With diffusion Monte Carlo on cohesion (with LDA's fixed nodes, against r2SCAN+rVV10), we obtain for Sb2Si3O9 in P63/m a change in cohesive energy on going from DFT to diffusion QMC of -0.10 eV per atom.